Simulation summary

Task: estimate the r²SCAN result for IrPtNi2Al4 (space group I4mm).
Answer: heat of formation -0.83 eV per atom

Q: What does vdW-DF3-opt2 give for Ti₁₀Ga₆N (space group P-31m, no. 162)?
A: The heat of formation is -0.68 eV per atom.

Q: What does PBEsol give for LaZn₂GeN (space group Cmcm, no. 63)?
A: The heat of formation is -0.59 eV per atom.

Q: What does LDA give for Cs2SrSn2S4 (space group C2/m)?
A: The heat of formation is -1.38 eV per atom.